HSE06-D3(BJ) on r2SCAN+rVV10 geometries gives a bilayer of α-In2Se3-type Al2Se3 (fourfold side down) in AbBcA CaAbC stacking (sites lettered from the bottom, anions in capitals) (remark: not checked against measurements; sensitive to the layer spacing, which this method didn't relax) an energy relative to AbBcA BcCaB stacking of 6.92 meV per unit cell.